DFT results

Within scalar-relativistic r2SCAN, the La + Re system (two neutral atoms in free space) (spin treatment: unrestricted, state: lowest found) (remark: spin-contaminated, so the true ground state's may differ) is found to have a N↑ − N↓ at 0.6 Å separation of 0.00, a N↑ − N↓ at 0.7 Å separation of 0.00 and a N↑ − N↓ at 0.8 Å separation of 0.00.